Simulation summary

crystal; space group; method; remark; result
rhombohedral Ca4PdO6; R-3c, No. 167; r2SCAN; -; "first-order pressure coefficient of the electronic gap 6.2 meV/GPa; calculated volume deformation potential of the band gap aV -0.74 eV; calculated change in the smallest direct energy gap per unit volumetric strain -0.74 eV; modulus of hydrostatic compression 119 GPa"
tetragonal Ba4Nd2Cu2O9; P-4n2, No. 118; r2SCAN; "4f levels left out; 4f moments left out"; "first-order pressure coefficient of the electronic gap 4.6 meV/GPa; calculated volume deformation potential of the band gap aV -0.43 eV; calculated change in the smallest direct energy gap per unit volumetric strain -0.44 eV; volume dependence of the magnetic moment, ∂ln m/∂ln V -0.23; modulus of hydrostatic compression 93.4 GPa"
orthorhombic LaVS3; Pnma, No. 62; r2SCAN; -; "first-order pressure coefficient of the electronic gap 8.7 meV/GPa; calculated volume deformation potential of the band gap aV -0.78 eV; calculated change in the smallest direct energy gap per unit volumetric strain -0.80 eV; volume dependence of the magnetic moment, ∂ln m/∂ln V 0.33; modulus of hydrostatic compression 90.0 GPa"
orthorhombic TlAlCl4; Pnma, No. 62; r²SCAN+rVV10; -; "first-order pressure coefficient of the electronic gap 7.8 meV/GPa; calculated volume deformation potential of the band gap aV -0.13 eV; calculated change in the smallest direct energy gap per unit volumetric strain 0.04 eV; modulus of hydrostatic compression 17.0 GPa"
T-YTaO4; I41/a; r2SCAN; -; "first-order pressure coefficient of the electronic gap 1.0 meV/GPa; calculated volume deformation potential of the band gap aV -0.14 eV; calculated change in the smallest direct energy gap per unit volumetric strain -1.10 eV; modulus of hydrostatic compression 138 GPa"
monoclinic V2MoO8; C2/m, No. 12; r2SCAN; -; "first-order pressure coefficient of the electronic gap -3.3 meV/GPa; calculated volume deformation potential of the band gap aV 0.56 eV; calculated change in the smallest direct energy gap per unit volumetric strain -2.01 eV; modulus of hydrostatic compression 168 GPa"
tetragonal TaO2; I41/a, No. 88; r2SCAN; -; "first-order pressure coefficient of the electronic gap 3.2 meV/GPa; calculated volume deformation potential of the band gap aV -0.83 eV; calculated change in the smallest direct energy gap per unit volumetric strain -0.28 eV; modulus of hydrostatic compression 264 GPa"
Sr3CoRuO6; C2/c; r²SCAN+U; -; "first-order pressure coefficient of the electronic gap -14.3 meV/GPa; calculated volume deformation potential of the band gap aV 1.62 eV; calculated change in the smallest direct energy gap per unit volumetric strain 1.81 eV; volume dependence of the magnetic moment, ∂ln m/∂ln V 0.03; modulus of hydrostatic compression 113 GPa"
triclinic ZnInGaTe2S2; P1, No. 1; r²SCAN+rVV10; -; "first-order pressure coefficient of the electronic gap 87.6 meV/GPa; calculated volume deformation potential of the band gap aV -3.35 eV; calculated change in the smallest direct energy gap per unit volumetric strain -3.28 eV; modulus of hydrostatic compression 38.2 GPa"
orthorhombic RbMgRhF6; Imma, No. 74; r2SCAN; -; "first-order pressure coefficient of the electronic gap 62.6 meV/GPa; calculated volume deformation potential of the band gap aV -3.07 eV; calculated change in the smallest direct energy gap per unit volumetric strain -3.09 eV; modulus of hydrostatic compression 49.1 GPa"
Cs3BiV2O8; P-3m1; r2SCAN; -; "first-order pressure coefficient of the electronic gap -23.8 meV/GPa; calculated volume deformation potential of the band gap aV 1.06 eV; calculated change in the smallest direct energy gap per unit volumetric strain 1.04 eV; modulus of hydrostatic compression 44.5 GPa"
SrTb2O4; Pnma; r2SCAN; 4f levels left out; "first-order pressure coefficient of the electronic gap -7.8 meV/GPa; calculated volume deformation potential of the band gap aV 0.87 eV; calculated change in the smallest direct energy gap per unit volumetric strain 0.87 eV; modulus of hydrostatic compression 112 GPa"
WMoSe4; Cmm2; r²SCAN+rVV10; -; "first-order pressure coefficient of the electronic gap -93.7 meV/GPa; calculated volume deformation potential of the band gap aV 3.31 eV; calculated change in the smallest direct energy gap per unit volumetric strain 0.24 eV; modulus of hydrostatic compression 35.3 GPa"
Pb2InI5; I4/mcm; r²SCAN+rVV10; -; "first-order pressure coefficient of the electronic gap -53.2 meV/GPa; calculated volume deformation potential of the band gap aV 1.11 eV; calculated change in the smallest direct energy gap per unit volumetric strain 0.96 eV; modulus of hydrostatic compression 20.9 GPa"
monoclinic YWO4Br; C2/m, No. 12; r2SCAN; -; "first-order pressure coefficient of the electronic gap -24.5 meV/GPa; calculated volume deformation potential of the band gap aV 1.93 eV; modulus of hydrostatic compression 78.5 GPa"
orthorhombic Rb3IO5; Cmcm, No. 63; r2SCAN; -; "first-order pressure coefficient of the electronic gap 32.8 meV/GPa; calculated volume deformation potential of the band gap aV -0.99 eV; calculated change in the smallest direct energy gap per unit volumetric strain -0.99 eV; modulus of hydrostatic compression 30.3 GPa"
orthorhombic BaDyCuTe3; Cmcm, No. 63; r²SCAN+rVV10; 4f levels left out; "first-order pressure coefficient of the electronic gap -49.7 meV/GPa; calculated volume deformation potential of the band gap aV 2.10 eV; calculated change in the smallest direct energy gap per unit volumetric strain 0.87 eV; modulus of hydrostatic compression 42.2 GPa"
orthorhombic Ag2CrF5; Immm, No. 71; r²SCAN+U; -; "first-order pressure coefficient of the electronic gap -7.9 meV/GPa; calculated volume deformation potential of the band gap aV 0.50 eV; calculated change in the smallest direct energy gap per unit volumetric strain 0.50 eV; volume dependence of the magnetic moment, ∂ln m/∂ln V 0.03; modulus of hydrostatic compression 62.7 GPa"
cubic LiBaH3; Pm-3m, No. 221; r2SCAN; -; "first-order pressure coefficient of the electronic gap 33.2 meV/GPa; calculated volume deformation potential of the band gap aV -1.30 eV; calculated change in the smallest direct energy gap per unit volumetric strain -0.33 eV; modulus of hydrostatic compression 39.2 GPa"
monoclinic Sn2O(C4O4)·H2O; C2/m, No. 12; r²SCAN+rVV10; -; "first-order pressure coefficient of the electronic gap -120 meV/GPa; calculated volume deformation potential of the band gap aV 3.41 eV; calculated change in the smallest direct energy gap per unit volumetric strain 3.80 eV; modulus of hydrostatic compression 28.5 GPa"
monoclinic Cu2CoB2O6; P21/c, No. 14; r²SCAN+U; -; "first-order pressure coefficient of the electronic gap -27.0 meV/GPa; calculated volume deformation potential of the band gap aV 2.42 eV; calculated change in the smallest direct energy gap per unit volumetric strain 2.27 eV; volume dependence of the magnetic moment, ∂ln m/∂ln V 0.03; modulus of hydrostatic compression 89.6 GPa"
monoclinic CrSn(SO4)2; C2/m, No. 12; r²SCAN+U; -; "first-order pressure coefficient of the electronic gap -6.5 meV/GPa; calculated volume deformation potential of the band gap aV 0.34 eV; calculated change in the smallest direct energy gap per unit volumetric strain 0.28 eV; volume dependence of the magnetic moment, ∂ln m/∂ln V 0.04; modulus of hydrostatic compression 52.8 GPa"
monoclinic BaAg2SiSe2S2; C2, No. 5; r²SCAN+rVV10; -; "first-order pressure coefficient of the electronic gap -28.2 meV/GPa; calculated volume deformation potential of the band gap aV 1.21 eV; calculated change in the smallest direct energy gap per unit volumetric strain 1.39 eV; modulus of hydrostatic compression 42.8 GPa"
Ge3Te2Se; P3m1; r²SCAN+rVV10; -; "first-order pressure coefficient of the electronic gap -13.9 meV/GPa; calculated volume deformation potential of the band gap aV 0.48 eV; calculated change in the smallest direct energy gap per unit volumetric strain 3.54 eV; modulus of hydrostatic compression 34.6 GPa"